* dissociative ionization of gaseous Co(CO)(NO)(PF3) by electron impact to give Co(CO)(PF3) + NO⁺ + 2 e⁻: ωB97M-V//ωB97X-D3(BJ) (remark: not checked against measurements; the double hybrid and the other functionals disagree; spin-contaminated) thermodynamic threshold (T = 0 K) 11.04 eV
* gas-phase dissociative electron attachment e⁻ + Rh(OMe)3 → Rh(OMe)2 + OCH3⁻: ωB97M-V//ωB97X-D3(BJ) (remark: not checked against measurements) thermodynamic threshold (T = 0 K) 0.56 eV
* gas-phase dissociative ionization e⁻ + Ga(MeCp) → Ga + MeCp⁺ + 2 e⁻: ωB97M-V//ωB97X-D3(BJ) (remark: not checked against measurements; a ground state's spin is unsure) thermodynamic threshold (T = 0 K) 11.50 eV
* dissociative attachment process e + CHFBr → H⁻ + CFBr in the gas phase: CCSD(T)//ωB97X-D3(BJ) (remark: not checked against measurements) thermodynamic threshold (T = 0 K) 2.48 eV